Compound  Symmetry  System  Method  Remark  Emission width at 300 K (electron capture at charge 0) [eV]
SrBiO2Br  Cmcm  Sr on Bi's site  r2SCAN with HSE06 band edges  further charges may be stable  0.68